Simulation summary

aluminium nitride, C substitutional on Al, total magnetic moment 0 μB for q = -1 and 1 μB for q = -2, metastable configuration at q = -1 by HISS (remark: it has rearranged away from the named sites; one charge is never the lowest (negative U); from an extrapolated curve; such values missed their lab check) -> Franck–Condon shift d<sub>FC</sub> in charge state -2, from the geometry of charge state -1 3.08 eV
zinc-blende GaAs (space group F-43m), Si on As's site next to a vacancy of Ga, net spin 0 μB at charge 0 and 1 μB at charge -1 by DD-r2SCAN (remark: it has rearranged away from the named sites; the same atoms are lower as another defect; one charge is never the lowest (negative U); from an extrapolated curve; such values missed their lab check) -> Franck–Condon shift d<sub>FC</sub> in charge state 0, from the geometry of charge state -1 0.54 eV
4H-carborundum, pair made of a C monovacancy and a vanadium substitutional on Si, at h-C and h-Si lattice sites, total magnetization 2 μB for q = +1 and 1 μB for q = 0 by HSE06 hybrid DFT (remark: the spin is unsure; such values missed their lab check) -> Franck–Condon shift d<sub>FC</sub> in charge state +1, from the geometry of charge state 0 0.52 eV, S<sub>HR</sub> in charge state +1, from the geometry of charge state 0 12, ħω_eff, charge state q = +1, along the +1/0 configuration coordinate 39 meV, Franck–Condon shift d<sub>FC</sub> in charge state 0, from the geometry of charge state +1 0.51 eV, S<sub>HR</sub> in charge state 0, from the geometry of charge state +1 11, ħω_eff, charge state q = 0, along the +1/0 configuration coordinate 40 meV
gallium(III) nitride, pair made of a Zn substitutional on Ga and a Be substitutional on Ga, total magnetic moment 1 μB for q = -1 and 0 μB for q = -2 by HISS (remark: the pair isn't bound at some charges; such values missed their lab check) -> Franck–Condon shift d<sub>FC</sub> in charge state -1, from the geometry of charge state -2 0.75 eV, S<sub>HR</sub> in charge state -1, from the geometry of charge state -2 23, ħω_eff, charge state q = -1, along the -1/-2 configuration coordinate 28 meV, Franck–Condon shift d<sub>FC</sub> in charge state -2, from the geometry of charge state -1 1.06 eV, S<sub>HR</sub> in charge state -2, from the geometry of charge state -1 24, ħω_eff, charge state q = -2, along the -1/-2 configuration coordinate 40 meV
elemental silicon, pair made of Ga at a substitutional site and B at a substitutional site, total magnetic moment 0 μB for q = 0 and 1 μB for q = -1 by HSE06 hybrid DFT (remark: the spin is unsure; from an extrapolated curve; such values missed their lab check) -> Franck–Condon shift d<sub>FC</sub> in charge state 0, from the geometry of charge state -1 0.20 eV, S<sub>HR</sub> in charge state 0, from the geometry of charge state -1 16
aluminium arsenide, Ti substitutional on Al, total magnetic moment 0 μB for q = +1 and 1 μB for q = 0 by HSE06 hybrid DFT (remark: such values missed their lab check) -> Franck–Condon shift d<sub>FC</sub> in charge state +1, from the geometry of charge state 0 0.18 eV, S<sub>HR</sub> in charge state +1, from the geometry of charge state 0 6.5, ħω_eff, charge state q = +1, along the +1/0 configuration coordinate 26 meV, Franck–Condon shift d<sub>FC</sub> in charge state 0, from the geometry of charge state +1 0.18 eV, S<sub>HR</sub> in charge state 0, from the geometry of charge state +1 6.5, ħω_eff, charge state q = 0, along the +1/0 configuration coordinate 26 meV
hafnium zirconate (space group Pc), pair made of an O monovacancy and an Y substitutional on Zr, at an O site coordinated by 1 Hf and 2 Zr (mean distance 2.11 Å), magnetic moment 0 μB in charge state -1 and 1 μB in charge state -2, metastable configuration in charge state -1 by r2SCAN meta-GGA (remark: one charge is never the lowest (negative U); the pair isn't bound at some charges; from an extrapolated curve; such values missed their lab check) -> Franck–Condon shift d<sub>FC</sub> in charge state -2, from the geometry of charge state -1 0.68 eV, S<sub>HR</sub> in charge state -2, from the geometry of charge state -1 18
alpha-quartz silicon dioxide (space group P3<sub>2</sub>21), pair made of the H interstitial and a F substitutional on O, total magnetic moment 1 μB for q = -1 and 0 μB for q = -2 by HSE06 hybrid DFT (remark: it has rearranged away from the named sites; one charge is never the lowest (negative U); the pair isn't bound at some charges; such values missed their lab check) -> Franck–Condon shift d<sub>FC</sub> in charge state -1, from the geometry of charge state -2 1.78 eV, Franck–Condon shift d<sub>FC</sub> in charge state -2, from the geometry of charge state -1 2.13 eV
rutile titania (space group P4<sub>2</sub>/mnm), Tc substitutional on Ti, total magnetic moment 1 μB for q = +2 and 2 μB for q = +1 by r2SCAN meta-GGA (remark: depends on the cell's size; such values missed their lab check) -> Franck–Condon shift d<sub>FC</sub> in charge state +2, from the geometry of charge state +1 0.71 eV, S<sub>HR</sub> in charge state +2, from the geometry of charge state +1 17, ħω_eff, charge state q = +2, along the +2/+1 configuration coordinate 33 meV, Franck–Condon shift d<sub>FC</sub> in charge state +1, from the geometry of charge state +2 0.73 eV, S<sub>HR</sub> in charge state +1, from the geometry of charge state +2 18, ħω_eff, charge state q = +1, along the +2/+1 configuration coordinate 32 meV
hexagonal lanthanum(III) oxide, F substitutional on O, O site with 6 La ligands, mean bond length 2.73 Å, net spin moment 1 μB when the charge is 0 and 0 μB when it is -1, metastable geometry at charge -1 by DD-r2SCAN (remark: such values missed their lab check) -> Franck–Condon shift d<sub>FC</sub> in charge state 0, from the geometry of charge state -1 0.74 eV, S<sub>HR</sub> in charge state 0, from the geometry of charge state -1 22, ħω_eff, charge state q = 0, along the 0/-1 configuration coordinate 25 meV, ħω_eff, charge state q = -1, along the 0/-1 configuration coordinate 24 meV
monoclinic HfO2 (space group P21/c), S on O's site next to interstitial H, on the O site with 3 Hf neighbours at a mean 2.08 Å, net spin 0 μB at charge +1 and 1 μB at charge 0 by HSE06 hybrid DFT (remark: one charge is never the lowest (negative U); from an extrapolated curve; such values missed their lab check) -> Franck–Condon shift d<sub>FC</sub> in charge state 0, from the geometry of charge state +1 0.75 eV, S<sub>HR</sub> in charge state 0, from the geometry of charge state +1 20
alpha-Al2O3 (space group R-3c), interstitial Al, net spin 0 μB at charge -1 and 1 μB at charge -2, in a metastable form at charge -1 by HSE06 hybrid DFT (remark: a lower electronic state was found; such values missed their lab check) -> Franck–Condon shift d<sub>FC</sub> in charge state -1, from the geometry of charge state -2 1.78 eV, S<sub>HR</sub> in charge state -1, from the geometry of charge state -2 38, ħω_eff, charge state q = -1, along the -1/-2 configuration coordinate 41 meV, ħω_eff, charge state q = -2, along the -1/-2 configuration coordinate 51 meV, emission FWHM at 0 K for hole capture in charge state -2 0.60 eV
β-gallia (space group C2/m), pair made of a native O interstitial and the H interstitial, total magnetic moment 1 μB for q = 0 and 0 μB for q = -1, metastable configuration at q = -1 by r2SCAN meta-GGA (remark: one charge is never the lowest (negative U); such values missed their lab check) -> Franck–Condon shift d<sub>FC</sub> in charge state 0, from the geometry of charge state -1 1.37 eV, S<sub>HR</sub> in charge state 0, from the geometry of charge state -1 41, ħω_eff, charge state q = 0, along the 0/-1 configuration coordinate 29 meV, Franck–Condon shift d<sub>FC</sub> in charge state -1, from the geometry of charge state 0 1.95 eV, S<sub>HR</sub> in charge state -1, from the geometry of charge state 0 49, ħω_eff, charge state q = -1, along the 0/-1 configuration coordinate 36 meV
β-trisilicon tetranitride (space group P6<sub>3</sub>/m), pair made of the H interstitial and a N monovacancy, N site, CN = 3 (Si), d<sub>avg</sub> = 1.73 Å, M = 0 μB (q = +2), 1 μB (q = +1) by DD-r2SCAN (remark: one charge is never the lowest (negative U); such values missed their lab check) -> Franck–Condon shift d<sub>FC</sub> in charge state +2, from the geometry of charge state +1 1.62 eV, S<sub>HR</sub> in charge state +2, from the geometry of charge state +1 44, ħω_eff, charge state q = +2, along the +2/+1 configuration coordinate 33 meV, Franck–Condon shift d<sub>FC</sub> in charge state +1, from the geometry of charge state +2 1.20 eV, S<sub>HR</sub> in charge state +1, from the geometry of charge state +2 27, ħω_eff, charge state q = +1, along the +2/+1 configuration coordinate 39 meV